Calculated properties

[r2SCAN+SOC] thorium boride (ThB₆) (Pm-3m), (001)-plane biaxial strain: +1.6%: density of states within about 0.2 eV of the Fermi level = 0.216 states/eV per atom, energy relative to the unstrained cell = 8.545 meV/atom, mean in-plane stress, positive in tension = 8.352 GPa